Crystal; Case; Functional; Remark; Number of broken back bonds in the cell
amorphous HfO2 with 7.5 oxygen atoms per nm² of its clean surface exchanged for fluorine at 2 F per O; 1.20 nm² slab cell; r2SCAN+rVV10; "a rebuilt layer, which a real surface needn't reach; one patch of a glass that a learned potential made; the slab may be too thin"; 1
(0001)-oriented α-quartz SiO2 with 2 Cl in place of each of 2.8 O atoms per nm² of its originally bare, siloxane-bridged surface; 1.44 nm² slab cell; r2SCAN+rVV10; a rebuilt layer, which a real surface needn't reach; 2
initially bare monoclinic ZrO2(-111), after adsorbing 6.8 HBr per nm²; 1.33 nm² cell; r2SCAN+rVV10; a rebuilt layer, which a real surface needn't reach; 6
H-covered Cu(100) at a coverage of 11.8 H atoms/nm², starting from the clean surface; 1.01 nm² slab cell; r2SCAN+rVV10; -; 0.0